hydroxylated wurtzite ZnO(10-10), with 3.0 terminal OH, 3.0 bridging OH and 3.0 H2O per nm², surface Zn atom (bonded to 4 O, and to O of the adsorbate; 1.4 Å below the adsorbate-free surface's top heavy atom) beside reacted acetic acid (split into C2H3O2 (on Zn) and H (on O)), coverage 0.75 per nm² by PBEsol ΔSCF on r2SCAN+rVV10 geometries (remark: other products may be lower) => zinc 2p3/2 core-electron binding energy shift (ΔCEBE) from the same level in the substrate 0.38 eV